Computed values

crystal  system  functional  remark  result
amorphous In-Ga-Zn oxide (In:Ga:Zn = 1:4:1)  12 In atoms, defect-free, quenched sample 7  HSE06 on r2SCAN geometries  such values missed their lab check, which had only other elements; a learned potential made the glass  overall mean magnitude of the ¹¹⁵In NMR quadrupolar coupling C_Q 192 MHz; mean indium-115 quadrupolar coupling magnitude C_Q for the 6 atoms with 5 oxygen nearest neighbours 179 MHz; mean indium-115 quadrupolar coupling magnitude C_Q for the 6 atoms with 6 oxygen nearest neighbours 204 MHz
amorphous In-Zn oxide (In:Zn = 1:5)  12 In atoms, defect-free, quenched sample 4  HSE06 on r2SCAN geometries  such values missed their lab check, which had only other elements; a learned potential made the glass  overall mean magnitude of the ¹¹⁵In NMR quadrupolar coupling C_Q 178 MHz; mean indium-115 quadrupolar coupling magnitude C_Q for the 10 atoms with 5 oxygen nearest neighbours 192 MHz